Simulation summary

According to HSE06, a pair made of a substitutional P impurity at the Si site and a substitutional P impurity at the Si site (P_Si–P_Si) in sinoite (Si2N2O) (charge +1, spin 1/2, about C1 symmetry, nucleus: N with 1 P at 1.66 Å and 2 Si at 1.75 to 1.76 Å, 4.69 Å from the atom with the most spin) (remark: this charge is never the stable one) has a ¹⁴N isotropic hyperfine coupling constant of 4.31 MHz, a ¹⁴N anisotropic hyperfine constant b (A∥ = a + 2b) of 1.30 MHz, a ¹⁴N quadrupole coupling constant e²qQ/h of -3.10 MHz, a quadrupolar asymmetry parameter η_Q of 0.46, a Voronoi atomic spin population ρ of 0.021 electrons and a s-orbital spin population in the atom's PAW sphere of 0.002 electrons.
According to HSE06, a pair made of an interstitial O atom and substitutional Zn (O_i–Zn_Si) in diamond cubic Si [Fd-3m, no. 227] (total spin moment of 1 μB in the -1 charge state and 0 μB in the -2 charge state) (remark: the pair isn't bound at some charges; such energies were too low in their lab check) has a vertical optical ionization energy, electron to the conduction band, initial charge state -2 of 0.51 eV and a vertical transition energy for radiative hole capture, initial charge state -2 of 0.63 eV.